{"compound": "Al₂CuLi₄Zn", "space_group": "Cmmm", "method": "r2SCAN", "density of states within about 0.2 eV of the Fermi energy [states/eV per atom]": 0.284}
{"compound": "VW₄Zr", "space_group": "F4̄3m", "method": "LAK", "density of states within about 0.2 eV of the Fermi energy [states/eV per atom]": 0.530}
{"compound": "Cu₆InMg", "space_group": "P6̄m2", "method": "r2SCAN+rVV10", "density of states within about 0.2 eV of the Fermi energy [states/eV per atom]": 0.303}
{"compound": "Sc4GaPS2", "space_group": "P2/m", "method": "r2SCAN", "density of states within about 0.2 eV of the Fermi energy [states/eV per atom]": 0.252}
{"compound": "Cu₂GeP₄Sn", "space_group": "I4̄", "method": "r2SCAN+D3(BJ)", "density of states within about 0.2 eV of the Fermi energy [states/eV per atom]": 0.475}
{"compound": "LaSb2B2N", "space_group": "I4/mmm", "method": "LAK", "density of states within about 0.2 eV of the Fermi energy [states/eV per atom]": 0.292}
{"compound": "Sb₂V", "space_group": "I4/mcm", "system": "ε_biax = -1% in the (110) plane", "method": "r2SCAN", "density of states within about 0.2 eV of the Fermi energy [states/eV per atom]": 0.698, "strain-induced change in total energy [meV atom⁻¹]": 2.929, "half-trace of the in-plane stress tensor (compression negative) [GPa]": -2.430}
{"compound": "V5Al", "space_group": "P4/mmm", "method": "LDA", "density of states within about 0.2 eV of the Fermi energy [states/eV per atom]": 1.022}
{"compound": "Pt₂Ta", "space_group": "I4/mmm", "method": "HSE06", "density of states within about 0.2 eV of the Fermi energy [states/eV per atom]": 0.298, "mean Fermi speed [10⁵ m/s]": 6.537}
{"compound": "NbP2", "space_group": "Immm", "method": "r2SCAN+rVV10", "density of states within about 0.2 eV of the Fermi energy [states/eV per atom]": 0.143}
{"compound": "Ag₂GeLa₂Mg₂Si₃", "space_group": "C2", "method": "HISS", "density of states within about 0.2 eV of the Fermi energy [states/eV per atom]": 0.318}
{"compound": "Sc2CuIn", "space_group": "P4/mmm", "method": "SG4", "density of states within about 0.2 eV of the Fermi energy [states/eV per atom]": 0.822, "mean Fermi speed [10⁵ m/s]": 3.031, "isotropic shear modulus μ (Hill approximation) [GPa]": 43.12, "E_VRH [GPa]": 110.4, "c11 [GPa]": 123.0, "c12 [GPa]": 58.89}